Simulation summary

[DFT (r2SCAN)] AgNb4O13As (No. 63): electron effective mass m* = 1.10 m_e